{"compound": "Co", "space_group": "P63/mmc", "system": "interstitial H, ferromagnetic, most stable site, H next to 6 Co, H taken from H2 gas", "method": "r²SCAN on rescaled RPBE geometries", "remark": "this functional tends to overestimate metals' moments", "heat of solution without zero-point correction [eV]": 0.15, "E_sol incl. RPBE ZPE [eV]": 0.18}
{"compound": "RhCl3* -> RhCl2* + Cl* on RhSi(011) with the MnP structure, Si-terminated, in the b < a < c setting", "method": "optB88-vdW//rev-vdW-DF2", "remark": "the same calculation in rev-vdW-DF2 missed its lab check; the barrier may be too low, as DFT didn't follow the whole path; it probably has a faster way to split", "activation energy from the adsorbed reactant [eV]": 0.39, "apparent activation barrier, referenced to the gas-phase reactant [eV]": -4.44}
{"compound": "aqueous Ge-Si oxidation by CH3CO3H (SiGe cluster model: GeH(SiH3)(OH)-SiH3)", "system": "3 further explicit waters, etchant at 1 mol/L, multistep oxidation", "method": "LC-ωPBE-D3(BJ)/SMD//B3LYP-D4", "remark": "this method missed its lab check; ωB97M-V's barriers for Ge and SiGe are far above those from measured etch rates", "effective activation Gibbs energy at 25 °C (maximum rise above the lowest preceding minimum, reactants included) [kJ/mol]": 94.9, "common logarithm of the transition-state theory (TST) rate per bond per second in 1 molar etchant at 25 °C": -3.8}
{"compound": "the reaction CH2CHCHC* → CHCHCHC* + H* on Si-terminated hexagonal MoSi2(10-11)", "method": "r²SCAN+rVV10//rev-vdW-DF2", "remark": "not checked against measurements", "ΔE of reaction with adsorbates at infinite separation [eV]": -0.24}
{"compound": "the aqueous reaction NH3 + Si(OH)3(OSiF(OH)2) → SiF(OH)2(NH2) + Si(OH)4", "system": "undissociated molecules at 1 mol/L in pure water, no explicit solvent", "method": "DLPNO-CCSD(T)/CBS//B3LYP-D4 plus ωB97M-V/SMD solvation", "remark": "checked against only a few measurements", "G(products) − G(reactants) at 25 °C [kJ/mol]": 45.6}
{"compound": "a-In–Ga–Zn–O with cation ratio In:Ga:Zn = 5:1:3", "system": "Zn atom (bonded to 4 O at 1.92 to 2.11 Å), defect-free, quenched sample 4", "method": "HSE06 on r²SCAN geometries", "remark": "such values missed their lab check; a learned potential made the glass", "zinc-67 quadrupolar coupling C_Q [MHz]": 25.9}
{"compound": "the reactant complex of the gas-phase abstraction NbF5 + SiH3 → NbF4 + SiH3F", "system": "doublet", "method": "ωB97M-V//ωB97X-D3(BJ)", "remark": "not checked against measurements", "relative enthalpy at 298 K (vs. separated reactants) [kJ/mol]": -12.4}
{"compound": "gaseous SiH3(dmp)", "system": "name: (3-dimethylaminopropyl)silane", "method": "B2GP-PLYP-D3(BJ)//ωB97X-D3(BJ)", "remark": "not checked against measurements", "vertical ionization energy [eV]": 8.40, "adiabatic ionization energy (AIE) including structural rearrangement of the cation [eV]": 7.58}
{"compound": "tetragonal BaNi2As2", "space_group": "I4/mmm", "system": "r2SCAN structure", "method": "r2SCAN meta-GGA", "vF (Fermi-surface average) [×10⁵ m/s]": 4.96}
{"compound": "Si0.5Ge0.5(100)-(2×1), with one Cl on each dimer atom", "system": "etch step (*Ge)GeCl3 + Cl(g) → *Ge• + GeCl4(g) (Cl• breaking the last Ge-Ge back bond; once the site has reacted with 2 Cl2), at a site where one Ge atom starts bonded to Cl at 2.17, Cl at 2.17, Cl at 2.18, Ge at 2.57 Å, 1.22 nm² cell", "method": "RPBE//r²SCAN+rVV10", "remark": "r2SCAN+rVV10 missed its lab check on barriers; a lower path may exist; includes the strain of a crowded layer; one random arrangement of the alloy; semilocal DFT tends to lower or remove radicals' barriers", "activation barrier relative to the adsorbed state [eV]": 0.42, "reverse barrier height referenced to the adsorbed products [eV]": 4.89, "largest cumulative energy rise from any state to a later one on the reaction and desorption pathway [eV]": 0.42}
{"compound": "the reaction CH2C(O)CHC(CH2)O* → CH2C(O)CHC(CH)O* + H* on Rh(111)", "method": "harmonic transition-state theory on r²SCAN+rVV10//rev-vdW-DF2", "remark": "the same calculation in rev-vdW-DF2 missed its lab check on barriers; the slab's lower magnetic state isn't used", "log10(k1/s⁻¹), forward step, T = 200 °C": 2.0, "log10(k1/s⁻¹), forward step, T = 300 °C": 4.1, "log10(k1/s⁻¹), forward step, T = 400 °C": 5.5, "log10 of the reverse reaction rate per site in s⁻¹ at unit coverages and 300 °C": 7.5}
{"compound": "amorphous ternary oxide containing indium and zinc in a mole ratio of 2 to 1", "system": "O atom (bonded to 3 In and 1 Zn at 1.94 to 2.29 Å), defect-free, quenched sample 1", "method": "r2SCAN meta-GGA", "remark": "such values missed their lab check; a learned potential made the glass", "nuclear quadrupole coupling constant C_Q of ¹⁷O [MHz]": -2.33, "η (EFG)": 0.49}
{"compound": "prereaction complex for gas-phase formation of MoO(HCOO)Cl3 and HCl from MoOCl4 and HCOOH by protonolysis", "system": "singlet", "method": "ωB97X-D3(BJ)", "Mo–Cl distance (bond broken in the reaction) [angstrom]": 2.37, "MBO(Mo–Cl) for the bond broken during the reaction": 0.90, "H–O distance (bond broken in the reaction) [angstrom]": 0.99, "MBO(H–O) for the bond broken during the reaction": 0.89, "distance between the Mo and O atoms that become bonded in the reaction [angstrom]": 2.40, "Mayer bond order for the molybdenum–oxygen bond established in the course of the reaction": 0.23}
{"compound": "clean Mo(110) surface", "system": "reaction MoCl5 → MoCl4* + Cl* at a full inhibitor layer of benzaldehyde (bound by benzaldehyde → C7H5O* + ½ H2; 2.0 per nm²), 1.54 nm² cell, gas at 10 Pa", "method": "transition-state theory on rev-vdW-DF2//r²SCAN+rVV10", "remark": "not checked against measurements; an upper limit; the inhibitors move aside, over an unknown barrier; with estimated vibrations", "log10 of the reactive sticking probability at 400 °C": 0.0}
{"compound": "reaction Ru(C6H6)* → Ru(cyclo[CCHCHCHCHCH])* + H* on Ru/Si-terminated CsCl-type RuSi(110)", "method": "rev-vdW-DF2", "carbon-hydrogen distance in the activated complex (bond being broken) [angstrom]": 1.67, "modulus of the imaginary harmonic frequency of the transition structure on a rigid slab [1/cm]": 694, "net Bader charge on the adsorbate in the activated complex [e]": -0.38, "zero-point energy correction to the forward activation energy [eV]": -0.18}
{"compound": "single Mg atom on unsupported monolayer hexagonal BN with a six-atom ring hole passivated by 6 H, one per rim atom", "system": "where it lands, in a periodic sheet of 72 atoms", "method": "r²SCAN+rVV10", "energy of the highest occupied state referenced to the atom-side vacuum level [eV]": -4.79, "lowest unoccupied level relative to vacuum on the atom side [eV]": -1.53}
{"compound": "amorphous ternary oxide containing indium and zinc in a mole ratio of 1 to 5", "system": "Zn atom (bonded to 4 O; 3.44 Å from the defect) at an O vacancy holding one H (charge -1; as H on metal; the missing O was bonded to 4 Zn; nearest metals Zn at 1.8 Å, Zn at 1.9 Å, Zn at 2.2 Å, Zn at 2.8 Å and Zn at 3.4 Å)", "method": "HSE06 on r²SCAN geometries", "remark": "such values missed their lab check; a learned potential made the glass; it may ionize in a larger cell; metals trap two of the electrons, and in HSE06 such forms are almost never as stable as charge +1", "zinc-67 quadrupolar coupling C_Q [MHz]": 22.9}
{"compound": "5-atom rhodium cluster on the bare (0001) face of β-Si3N4", "system": "lowest form found, unreacted with the surface", "method": "GGA-PBEsol", "remark": "the same calculation in r2SCAN+rVV10 missed its lab check; the surface is metastable, as it has a lower form; the flat form isn't level", "Eb = [n E_adatom/slab − E_cluster/slab − (n − 1) E_slab]/n [eV]": 0.07, "detachment energy of one atom to an isolated adatom [eV]": 0.23, "E_f/atom, referenced to the bulk metal [eV]": 0.73, "binding energy per atom relative to free atoms (positive = bound) [eV]": 5.95, "ΔE of fission into supported clusters of size 3 and 2 [eV]": -0.33}
{"compound": "a-In-Ga-O (In:Ga = 1:5) containing an O_i defect", "system": "at a site where it rests at charge 0 as a peroxide ion, with O bonded to Ga at 1.88 Å, In at 2.13 Å, and O bonded to Ga at 1.86 Å", "method": "HISS", "remark": "a learned potential made the glass; not checked against measurements, and a related check on crystals missed; one site in one model; includes a lasting rearrangement of the glass", "(2-/0) charge transition level below the CBM [eV]": 1.67, "(2-/0) charge transition level above the VBM [eV]": 2.46}
{"compound": "tetragonal tantalum phosphide", "space_group": "I41md", "method": "PBEsol + non-self-consistent spin-orbit coupling on rescaled r²SCAN geometries", "remark": "not checked against measurements", "area-normalized bulk ballistic conductance G_bal/A along [001] at 300 K [×10¹⁵ S/m²]": 0.0190}
{"compound": "diamond (carbon)", "system": "B–vacancy pair (B_C–v_C), charge 0, spin 1/2, about Cs symmetry", "method": "r²SCAN on HSE06 geometries", "remark": "may be spin-contaminated", "summed spin population Σρ(B) [electrons]": -0.02, "summed spin population Σρ(C) [electrons]": 1.02}
{"compound": "substitutional F on the S site in freestanding 1T-HfS2 monolayer", "method": "rev-vdW-DF2", "remark": "a shallow level, mostly set by the cell's size; depends on the cell's size; such values missed their lab check", "(0/+) charge transition level above the VBM [eV]": 1.02, "(0/+) charge transition level below the CBM [eV]": 0.20, "CTL (+1/0) w.r.t. vacuum [eV]": -5.50}
{"compound": "slab model of the orthorhombic Pca21 ZrO2 (010) surface (free-standing, 8 cation layers)", "system": "polar axis c, bare", "method": "r²SCAN+rVV10", "remark": "not checked against measurements", "surface stress component parallel to the 5.08 Å lattice vector (positive = tensile) [N/m]": -2.14, "tension-positive surface stress at right angles to the cell's 5.08 Å side [N/m]": 1.10, "surface shear stress magnitude along the 5.08 Å cell vector [N/m]": 0.01}
{"compound": "low-density amorphous InGaZnO4 (5.53 g/cm³)", "system": "O atom (neighbours Ga at 1.87 Å (which has 4 O), Zn at 2.02 Å (4 O), Zn at 2.05 Å (4 O), Ga at 2.13 Å (4 O); 2.53 Å from the defect) at an O vacancy holding two H (charge 0; as two H on metals; the missing O was bonded to 2 In, 1 Ga and 1 Zn; nearest metals Ga at 1.7 Å, Zn at 2.1 Å, In at 2.5 Å, In at 2.8 Å and Ga at 2.9 Å)", "method": "HSE06 on r²SCAN geometries", "remark": "such values missed their lab check; a learned potential made the glass; the sign means little, as η is near 1", "nuclear quadrupole coupling constant C_Q of ¹⁷O [MHz]": 2.84, "η (EFG)": 0.93}
{"compound": "one cobalt atom on a free-standing, defect-free hexagonal BN monolayer", "system": "where it lands, in a periodic sheet of 72 atoms", "method": "HSE06+rVV10 on r²SCAN+rVV10 geometries", "energy of the highest occupied state referenced to the atom-side vacuum level [eV]": -3.94, "lowest unoccupied level relative to vacuum on the atom side [eV]": -1.97}
{"compound": "amorphous In-Ga-Zn oxide (In:Ga:Zn = 2:1:1)", "system": "In atom (bonded to 4 O; to 5 O without the defect; 3.45 Å from the defect) at an O vacancy holding two H (charge 0; as two H on metals; the missing O was bonded to 2 Ga and 1 Zn; nearest metals Ga at 1.9 Å, Zn at 1.9 Å, Ga at 2.2 Å, Ga at 2.8 Å and In at 3.6 Å)", "method": "r2SCAN meta-GGA", "remark": "not checked against measurements; a learned potential made the glass; includes a lasting rearrangement of the glass; with the core hole its sign may differ", "initial-state In 1s core-level shift (CLS) from the mean In binding energy in the defect-free film [eV]": 0.79, "In 1s binding energy shift in the initial-state approximation, relative to the same atom without the defect [eV]": 0.33}
{"compound": "wurtzite Al0.67Sc0.33N with As on 4.17% of the anion sites", "system": "stress-free, one quasi-random Al32Sc16N46As2 cell, single domain", "method": "GGA-PBEsol", "remark": "not checked against measurements", "e33 [C/m²]": 2.10, "e31 [C/m²]": -0.62, "e15 [C/m²]": -0.27, "effective e31 of a clamped film [C/m²]": -1.74}
{"compound": "F at an interstitial site in amorphous In-Ga-Zn oxide (In:Ga:Zn = 1:2:1 at. ratio)", "system": "at a site where it rests at charge -1 as a fluoride ion, with F bonded to Ga at 2.01 Å, In at 2.40 Å, Fermi level at the conduction band minimum, against ½F2", "method": "HSE06 (relaxed in HSE06)", "remark": "a learned potential made the glass; not checked against measurements; one site in one model", "formation energy in charge state -1 [eV]": -3.25}
{"compound": "gaseous c-C4HF7⁻", "system": "doublet, much stretched, anion of: heptafluorocyclobutane", "method": "ωB97X-D3(BJ)", "zero point energy (ZPE) [eV]": 1.392}
{"compound": "a-In–Ga–Zn–O with cation ratio In:Ga:Zn = 10:1:1", "system": "O atom (bonded to 3 In; 2.93 Å from the defect) at an O vacancy holding two H (charge +2; as one H on metal and a hydroxyl; the missing O was bonded to 3 In; nearest metals In at 1.8 Å, In at 2.3 Å, In at 2.3 Å, In at 3.2 Å and In at 3.6 Å)", "method": "LAK on r²SCAN geometries", "remark": "such values missed their lab check; a learned potential made the glass", "nuclear quadrupole coupling constant C_Q of ¹⁷O [MHz]": 5.43}
{"compound": "surface-mediated loss of the CH3C(O)CHC(CH2)O ligand, Sc(CH3C(O)CHC(CH2)O)* → Sc* + CH3C(O)CHC(CH2)O*, on Al/Sc-terminated Al3Sc(111)", "method": "harmonic transition-state theory on RPBE//rev-vdW-DF2", "remark": "the saddle has no imaginary mode on a rigid slab; DFT didn't follow the whole path", "log10(k1/s⁻¹), forward step, T = 200 °C": -11.0, "log10(k1/s⁻¹), forward step, T = 300 °C": -6.9, "log10(k1/s⁻¹), forward step, T = 400 °C": -4.1, "log10 of the reverse reaction rate per site in s⁻¹ at unit coverages and 300 °C": 7.3}
{"compound": "bare C54-TiSi2(001) versus amorphous HfO2 with 6.7 OH per nm²", "system": "initial uptake of tetrakis(dimethylamido)hafnium after the inhibitor 3-hexyne (100 Pa; a layer with a one-molecule gap in each cell wherever it stays), precursor at 10 Pa", "method": "transition-state theory on optB88-vdW//r²SCAN+rVV10 (no better than guessing on published processes)", "remark": "r2SCAN+rVV10 missed its lab check on sticking probabilities; first steps on ideal surfaces, not a film's selectivity; one patch of a glass that a learned potential made; the limits are for a further step that takes 1 s or no time; the slab has a lower form; this approach missed its lab check on selectivity; uptake on TiSi2(001) is rough", "lower limit of log10 of the uptake rate on TiSi2(001) over that on HfO2 at 150 °C": -3.4, "log10 of the TiSi2(001)/HfO2 uptake rate ratio, upper limit, at 150 °C": 0.0}